Calculated properties

monoclinic hafnium oxide, Fe(Hf), charge +2, spin 3, about C1 symmetry, nucleus: O with 1 Fe at 1.80 Å and 2 Hf at 2.16 to 2.18 Å, 1.8 Å from the atom with the most spin by DD-PBE0 on HSE06 geometries (remark: a lower, rearranged state exists) -> ¹⁷O isotropic hyperfine coupling constant -5.02 MHz, ¹⁷O anisotropic hfi parameter (A∥ − a)/2 -3.58 MHz, quadrupolar coupling constant χ of oxygen-17 -4.88 MHz, site spin magnetisation (Voronoi-cell integration) 0.147 electrons
alpha-quartz SiO2 (P3221), Al on Si's site next to F on O's site, charge +1, spin 1/2, about C1 symmetry, nucleus: O with 2 Si at 1.60 to 1.63 Å, 2.53 Å from the atom with the most spin by DD-PBE0 on HSE06 geometries (remark: HSE06, which gave the structure, may spread the hole too far) -> ¹⁷O isotropic hyperfine coupling constant -13.2 MHz, ¹⁷O anisotropic hfi parameter (A∥ − a)/2 -11.6 MHz, quadrupolar coupling constant χ of oxygen-17 -5.15 MHz, site spin magnetisation (Voronoi-cell integration) 0.061 electrons
sapphire (alumina), Fe(Al), charge +2, spin 3/2, about C3 symmetry, nucleus: O with 4 Al at 1.84 to 2.00 Å, 3.48 Å from the atom with the most spin, mean of 3 alike by DD-PBE0 on HSE06 geometries -> ¹⁷O isotropic hyperfine coupling constant -0.61 MHz, ¹⁷O anisotropic hfi parameter (A∥ − a)/2 -0.54 MHz, quadrupolar coupling constant χ of oxygen-17 2.25 MHz, site spin magnetisation (Voronoi-cell integration) 0.004 electrons
rutile (titanium dioxide), V(Ti), charge -3, spin 1/2, about C1 symmetry, nucleus: O with 3 Ti at 1.93 to 2.01 Å, 2.66 Å from the atom with the most spin by HSE06 (remark: this charge is never the stable one) -> ¹⁷O isotropic hyperfine coupling constant -4.71 MHz, ¹⁷O anisotropic hfi parameter (A∥ − a)/2 -3.60 MHz, site spin magnetisation (Voronoi-cell integration) 0.019 electrons, N_s↑ − N_s↓ in the atom's PAW sphere 0.001 electrons, N_p↑ − N_p↓ in the atom's PAW sphere 0.017 electrons